Computed values

r2SCAN, with independent particles gives Sc3ReOs2Ge2B (Amm2) an extinction coefficient k of the film at 365 nm of 2.64 and an index of refraction of the film at 365 nm of 3.76.
r2SCAN with the gap of HSE06, with independent particles gives ScNbO4 (I41md) an extinction coefficient k of the film at 365 nm of 0.00 and an index of refraction of the film at 365 nm of 2.43.